{"formula": "Al4P3N", "case": "sheet", "xc": "PBEsol", "VBM depth below vacuum [eV]": 5.3}
{"formula": "Y2Pt2BiSb", "sg": "R3m", "xc": "PBE", "mean atomic volume [Å³/atom]": 25}
{"formula": "(010)-oriented BiSrBa surface", "sg": "Imm2, orthorhombic", "case": "t_film = 10.6 Å", "xc": "PBE", "VBM depth below vacuum [eV]": 1.0}
{"formula": "(100)-oriented PdPtSi surface", "sg": "I-4m2, tetragonal", "case": "t_film = 8.1 Å", "xc": "PBEsol", "work function [eV]": 5.1}
{"formula": "(11-20)-oriented CdMgSSe surface", "sg": "P3m1, trigonal", "case": "t_film = 12.5 Å", "xc": "r2SCAN", "EA [eV]": 3.8}
{"formula": "MoWS3Te", "sg": "Pm, monoclinic", "xc": "r2SCAN+D3(BJ)", "mean atomic volume [Å³/atom]": 20}
{"formula": "VTi2CN2", "sg": "P-3m1, trigonal", "case": "Bi_V center, 1 out of 4", "xc": "PBE", "a-axis length [Å]": 3.068, "c lattice constant [Å]": 7.534, "average of the 6 shortest interatomic distances from the doping site [Å]": 2.298}
{"formula": "Li4OI2", "sg": "I4/mmm, tetragonal", "case": "two-dimensional (2D) nanosheet, 2 monolayers", "xc": "r2SCAN+rVV10", "EA [eV]": 1.2}
{"formula": "AgAlTe2", "sg": "Pm", "case": "Pt substituting for Ag (site 2 of 4), 1 in 8", "xc": "PBEsol", "substitution energy [eV]": -1.3}
{"formula": "Ti3Zr2", "sg": "Cm, monoclinic", "case": "Ta_Ti center (site 2 of 6), 1 out of 18", "xc": "r2SCAN", "remark": "doubtful: it includes the strain energy of another functional's geometry", "substitution energy [eV]": 0.3}
{"formula": "(0001)-oriented Ru9Nb2Ta surface", "sg": "P-3m1, trigonal", "case": "t_film = 20.0 Å", "xc": "PBEsol", "surface energy γ [J/m²]": 2.6}
{"formula": "Hg2GeO4", "sg": "Fddd, orthorhombic", "case": "two-dimensional (2D) nanosheet, 2 monolayers", "xc": "PBE+D3(BJ)", "electron effective mass m* [m0]": 0.65}
{"formula": "CaSb2", "sg": "Cmcm", "case": "(100) surface, 11.4 Å film", "xc": "r2SCAN", "work function [eV]": 3.8}
{"formula": "GeSi3O8", "sg": "Pmmm, orthorhombic", "case": "O_i (q = 0) center, periodic cell with 36 atoms", "xc": "PBE", "calculated widest gap in the density of states around EF [eV]": 3.732, "calculated E_gap (HOMO-LUMO) [eV]": 3.732}
{"formula": "In2Al3Sb5", "sg": "Imm2", "xc": "PBEsol", "mean atomic volume [Å³/atom]": 31}
{"formula": "Hf4C3N", "sg": "Pm-3m, cubic", "xc": "PBE", "remark": "doubtful", "mixing energy relative to HfC and HfN in the Fm-3m structure [meV atom⁻¹]": -57.11}
{"formula": "InGaSe2", "case": "neutral Se vacancy (next to 3 In) in a sheet, under +2% of biaxial strain in its plane, 36-atom cell, from the pure elements", "xc": "PET-OMat-S+D3(BJ) (machine-learned potential)", "formation energy E_f [eV]": 1.8}
{"formula": "AlGa3O6", "sg": "R3, rhombohedral", "case": "Hg_Al center, 1 out of 4", "xc": "MACE-MPA-0 (machine-learned potential)", "substitution energy [eV]": 9.0}
{"formula": "Cd2MgCl6", "sg": "P-31m, trigonal", "case": "two-dimensional (2D) nanosheet, 1L nanosheet", "xc": "PBE+D3(BJ)", "EA [eV]": 3.8}
{"formula": "MnP-type PdSi", "sg": "Pnma", "case": "(001) surface, 9.1 Å film", "xc": "PBEsol", "surface energy γ [J/m²]": 1.8}
{"formula": "orthorhombic InS", "sg": "Pnnm", "case": "neutral S interstitial, 32-atom cell, In-rich", "xc": "PET-MAD-S 1.6 (machine-learned potential)", "remark": "doubtful: it relaxed to a cell whose proportions differ from the given one's by over 8%", "formation energy E_f [eV]": 2.4}
{"formula": "Ti5HfN6", "sg": "P-1, triclinic", "xc": "r2SCAN", "a-axis length [Å]": 3.037, "b lattice parameter [Å]": 6.070, "c lattice constant [Å]": 6.795}
{"formula": "Cu3In2AlO6", "sg": "C2/m", "xc": "PBEsol", "remark": "doubtful", "hole conductivity effective mass (directional harmonic mean) [m0]": 2.650}
{"formula": "rock-salt scandium monobismuthide", "xc": "BLYP", "mean atomic volume [Å³/atom]": 29}